SnMo2TiSe8 [C2/m], -2% [001] uniaxial strain by GFN1-xTB (tight binding) (remark: doubtful: it relaxed to a cell whose proportions differ from the given one's by over 8%) → volume per atom 21 Å³ per atom
ZnMg4O5 [I4/m] by GGA-PBEsol → effective mass of electrons 0.32 m₀
CdInAlO4 [R3m] by SevenNet-l3i5 (machine-learned potential) → formation enthalpy -1.9 eV per atom
ZnMg2O3 [P-3m1], -0.75% (0001) biaxial strain by GGA-PBEsol → strain energy per atom 1.390 meV atom⁻¹, half-trace of the in-plane stress tensor (compression negative) -2.868 GPa
SnPdAg2 [Pm], -0.5% (100) biaxial strain by GGA-PBEsol → density of electronic states g(E) within roughly 0.2 eV on either side of the Fermi level 0.358 states/eV per atom, strain energy per atom 0.372 meV atom⁻¹, half-trace of the in-plane stress tensor (compression negative) -0.813 GPa
NbMnNaO4 [P4322] by PBE+U → largest local spin magnetic moment μ_spin 4.590 μB
Ru2CoNiSi8 [P2/m] by PET-OMat-S (machine-learned potential) → bulk elastic modulus 157 GPa
Ti3ZrSi4 [Pm], -1% [010] uniaxial strain by MACE-MPA-0 (machine-learned potential) → volume per atom 16 Å³ per atom